Simulation summary

## As_Se defect in a free-standing 2H-WSe$_2$ monolayer
hybrid DFT (HSE06) results
remark: depends on the cell's size; not checked against measurements
formation energy when neutral (from solid As and solid Se): 1.84 eV

## P on S's site beside a vacancy of S across the layer in free-standing monolayer 2H-WS$_2$
hybrid DFT (HSE06) results
remark: a lower bound, as the guest's own compounds aren't counted; not checked against measurements
formation energy when neutral (W-rich, with P from black P): 2.33 eV
formation energy when neutral (S-rich, with P from black P): 5.07 eV